Computed values

We ran LDA on the V_Sn^0 defect (12-fold site) in SbSn3Y2 [I4_1/amd, No. 141] (24 atoms/cell) and found that its density of states within about 0.4 eV of the Fermi level is 0.499 states/eV per atom. When the Zr_Ti defect in TiV5W2 [I4/mmm, No. 139] (on 1 of 4 sublattice sites) is calculated with r2SCAN+SOC, the density of states within about 0.4 eV of the Fermi level is 1.345 states/eV per atom.